Crystal	Symmetry	System	Functional	Remark	Result
AuP2	P2_1/c	-	PET-MAD-S 1.6 (machine-learned potential)	-	lowest zone-centre optic mode frequency (negative when imaginary) 44.29 1/cm; average κ_L at room temperature 3.340 W/(m K); mean phonon thermal conductivity κ_ph at room temperature, excluding phonon-isotope scattering 3.340 W/(m K)
Ga4Ba2Te3Se5	Pm	-	vdW-DF-cx	-	computed E_gap 1.19 eV
CaBa2Cl6	P-62m	-	r2SCAN+D3(BJ)	-	total (electronic + ionic) dielectric constant 10.1
Sr4SbPBr2	I-4m2	at 2 GPa	MACE-MPA-0 (machine-learned potential)	-	V/N 32.6 Å³/atom
SrPdCuGe2	I-4m2	at 16 GPa	DFT (r2SCAN)	-	(V − V_0)/V_0 -12.79 %
Ga2B2N3As	Cm	-	TASK	-	computed E_gap 0.70 eV
L10 CuAu	-	-0.8% uniaxial deformation along [001]	DFT-PBEsol	-	lowest zone-centre optic mode frequency (negative when imaginary) 145.7 1/cm
Na2KSbO4	I-42m	-	r2SCAN+D3(BJ)	without LO-TO splitting	highest optical phonon frequency at Γ 723 1/cm